First-principles data

Formula & Functional & Remark & Result \\
\hline
a-Ge$_{34}$Se$_{16}$Te$_{50}$ & r²SCAN+rVV10 & a learned potential made the glass & volumetric mass density 5.149 g/cm³; Young's modulus 20.2 GPa; average atomic coordination 2.69; mean bond length 2.602 Å; formation energy per atom 0.000621 eV/atom \\
B$_{17}$Fe$_{76}$Sc$_{7}$ metallic glass & r2SCAN & a learned potential made the glass & volumetric mass density 6.866 g/cm³; mean bond length 2.533 Å; formation energy per atom 0.0162 eV/atom \\
a-Ga$_{27}$Ge$_{11}$Se$_{62}$ & r²SCAN+rVV10 & a learned potential made the glass & volumetric mass density 4.651 g/cm³; Young's modulus 32.9 GPa; average atomic coordination 3.03; mean bond length 2.425 Å; formation energy per atom -0.464 eV/atom \\
a-Ge$_{37}$Se$_{34}$Te$_{29}$ & r²SCAN+rVV10 & a learned potential made the glass & volumetric mass density 4.786 g/cm³; Young's modulus 19.2 GPa; average atomic coordination 2.74; mean bond length 2.516 Å; formation energy per atom -0.0729 eV/atom \\